Computed values

Task: estimate the DFT-r2SCAN result for ScCu3S3 (R-3, rhombohedral).
Answer: calculated band gap 1.20 eV
As measured, ScCu3S3 (trigonal, P-3) has a band gap of 1.86 eV (thermal gap from conductivity).

Q: What does DD-r2SCANH with spin-orbit coupling give for Mo4SiSe8 (F-43m)?
A: The calculated band gap is 0.98 eV.